Calculated properties

r2SCAN+D3(BJ) run on TiSn3SSe7 [P3m1] finished: atomic volume = 25 A^3/atom